NdOS [Cmce]; r2SCAN; volume: 18.5 Å³ per atom